First-principles data

SrAu2Al2 (space group I4/mmm) was studied in DFT (r2SCAN), where its mean ε2 of the transitions between bands from 800 to 2500 nm equals 24.0, its mean absorption of a small sphere in water from 700 to 1350 nm equals 5.2 μm² per μm³ and its mean absorption of a small sphere in water from 400 to 700 nm equals 21.0 μm² per μm³.
Mg5Ga3 (space group P6_3/mcm) was studied in DFT (r2SCAN), where its mean ε2 of the transitions between bands from 800 to 2500 nm equals 60.3, its mean absorption of a small sphere in water from 700 to 1350 nm equals 2.5 μm² per μm³ and its mean absorption of a small sphere in water from 400 to 700 nm equals 8.8 μm² per μm³.
Within DFT (r2SCAN), CaRh2B2 (space group Fddd) is found to have a mean ε2 of the transitions between bands from 800 to 2500 nm of 25.1, a mean absorption of a small sphere in water from 700 to 1350 nm of 5.7 μm² per μm³ and a mean absorption of a small sphere in water from 400 to 700 nm of 14.6 μm² per μm³.
BaAu2Sb2 (space group I4/mmm) was studied in DFT (r2SCAN), where its mean ε2 of the transitions between bands from 800 to 2500 nm equals 16.5, its mean absorption of a small sphere in water from 700 to 1350 nm equals 5.6 μm² per μm³ and its mean absorption of a small sphere in water from 400 to 700 nm equals 22.2 μm² per μm³.